Calculated properties

* InAlSb₂ in P4̄m2, no. 115: HSE06 calculated E_g (direct) 1.150 eV
* CaHgZn₂Te₄ in I4̄, no. 82: DD-r2SCANH calculated E_g (direct) 1.711 eV